hybrid DFT (HSE06) predicts that a calcium-for-lanthanum substitution neighboring a strontium-for-lanthanum substitution in rhombohedral LaAlO3 in R-3c, No. 167 has an association energy (EF at midgap, energy cost of separating the pair) of -0.15 eV and an association energy (EF at the CBM, energy cost of separating the pair) of -0.15 eV.
hybrid DFT (HSE06) predicts that Al on Ge's site next to interstitial H in alpha-quartz GeO2 in P3121 (remark: the host may rearrange around H_i(-1)) has an association energy (EF at the CBM, energy cost of separating the pair) of -0.20 eV.